Relaxed structures from a DFT study of interstitial H in amorphous Sn-Zn oxide (Sn:Zn = 1:2)

They can include metastable forms and reference structures, such as a clean host or a free molecule. Learned potentials proposed many of the starting structures, and made any amorphous part.

A periodic cell (HO88Sn22Zn44, charge -1), relaxed in HSE06:
155
Lattice="12.4159 0 0 0 12.4159 0 0 0 12.4159" pbc="T T T"
O 7.109 11.812 0.028
O 6.599 5.716 0.101
O 2.025 6.168 0.091
Sn 4.964 8.874 0.146
Zn 8.915 8.602 0.235
Sn 2.375 4.197 0.288
O 2.938 9.052 0.295
O 0.803 10.679 0.542
O 9.171 4.075 0.645
Sn 5.143 12.046 0.659
O 2.86 2.3 0.774
O 3.114 11.809 0.839
O 10.462 11.65 0.859
O 0.255 7.929 1.082
O 8.841 1.424 1.343
Zn 8.555 11.917 1.343
Sn 11.263 4.05 1.405
O 4.407 7.326 1.418
Zn 11.528 10.089 1.385
Zn 11.187 0.921 1.539
Zn 7.576 4.87 1.466
Sn 2.258 7.576 1.545
O 4.03 4.551 1.627
O 0.843 3.878 1.675
O 5.442 10.264 1.673
Zn 4.903 2.812 1.788
O 9.965 8.825 1.852
O 5.094 0.967 2.201
Zn 11.246 7.295 2.206
Sn 1.926 10.855 2.166
Zn 1.613 2.106 2.283
O 10.493 5.562 2.392
O 0.442 0.628 2.495
O 6.825 3.376 2.627
Zn 5.258 6.123 2.559
O 10.819 2.604 2.791
O 2.614 9.116 2.834
Zn 8.74 2.488 2.982
O 1.961 6.319 3.102
O 8.31 11.185 3.111
O 7.124 6.05 3.17
O 0.103 10.476 3.156
Zn 2.976 4.67 3.374
Zn 6.417 10.491 3.381
Zn 9.223 9.415 3.573
Zn 3.927 0.686 3.77
O 2.792 2.756 3.798
O 2.427 11.85 3.804
O 11.627 7.288 4.122
O 4.83 4.976 4.189
Sn 6.808 4.409 4.395
Zn 10.224 5.568 4.393
O 7.438 9.081 4.381
Sn 0.473 12.189 4.386
Zn 11.678 2.762 4.521
O 8.844 4.03 4.541
Zn 12.258 9.125 4.516
O 5.468 11.894 4.496
Zn 3.235 8.705 4.566
Zn 9.157 12.01 4.612
O 8.502 1.378 4.702
Zn 7.37 7.228 4.772
O 12.037 4.666 4.854
Sn 0.821 6.324 4.876
Zn 6.613 0.981 4.995
O 10.985 12.236 4.996
O 4.685 7.586 5.242
O 0.713 1.578 5.255
O 1.455 8.199 5.258
O 10.383 9.453 5.272
O 2.405 5.215 5.483
O 6.72 2.892 5.707
O 9.108 6.673 5.669
O 3.588 1.044 5.799
Sn 2.472 2.772 5.808
O 0.539 10.858 5.965
Sn 4.355 5.658 6.09
O 6.535 5.658 6.064
O 3.569 9.924 6.149
Sn 8.816 2.777 6.221
Zn 7.816 9.693 6.259
O 10.806 2.751 6.36
Sn 4.605 11.735 6.408
Zn 10.577 7.843 6.621
O 8.855 11.285 6.637
O 4.067 3.717 6.686
Sn 10.959 10.938 6.664
O 12.177 6.423 6.79
Zn 1.69 9.498 6.766
O 6.061 10.375 6.827
O 6.099 0.662 6.905
Zn 11.946 4.332 6.957
Sn 5.122 8.593 7.002
O 7.09 8.041 7.137
Zn 12.326 1.598 7.234
Zn 5.45 2.492 7.251
O 1.189 3.177 7.258
O 8.682 4.351 7.52
Sn 8.083 6.312 7.494
O 4.3 6.809 7.745
O 11.45 9.381 7.818
O 11.227 0.065 7.875
Zn 7.562 12.241 7.854
H 1.28 0.459 8.06
O 8.504 1.811 8.067
O 1.707 8.109 8.097
O 9.615 7.317 8.27
O 3.956 11.851 8.266
Sn 0.455 6.6 8.645
Zn 2.739 0.756 8.753
O 6.029 3.22 8.902
O 4.624 9.104 8.853
Zn 10.062 1.097 9.042
O 11.978 4.825 8.954
Sn 7.898 3.644 9.271
O 7.466 5.685 9.396
O 11.81 1.938 9.493
O 2.184 6.001 9.507
Sn 3.272 7.77 9.465
Zn 0.172 9.491 9.46
Zn 5.035 10.893 9.505
Zn 0.326 0.196 9.619
O 3.357 2.318 9.602
Zn 2.639 4.101 9.641
O 6.913 11.587 9.59
Zn 9.961 8.153 9.934
O 12.002 7.613 10.157
O 2.048 9.322 10.203
O 9.686 3.704 10.392
O 12.059 11.054 10.396
Zn 5.074 2.859 10.527
Sn 11.848 3.591 10.55
O 2.11 12.394 10.636
O 9.363 0.64 10.819
Zn 6.938 0.666 10.861
O 7.412 2.586 11.029
Zn 7.161 6.814 11.025
O 4.553 7.455 11.027
O 9.377 9.75 11.037
Zn 7.532 10.375 11.011
O 1.324 3.568 11.084
O 3.938 4.293 11.309
Zn 10.443 11.404 11.306
O 9.124 7.109 11.429
O 4.597 10.633 11.442
Zn 3.011 1.436 11.489
O 5.059 1.091 11.632
Zn 9.607 5.354 11.599
Sn 2.318 10.669 11.607
Zn 0.226 6.828 11.859
O 6.901 8.703 11.949
Sn 9.173 2.29 12.002
O 11.556 5.125 11.988
Zn 4.734 5.824 12.131
O 11.22 2.463 12.396
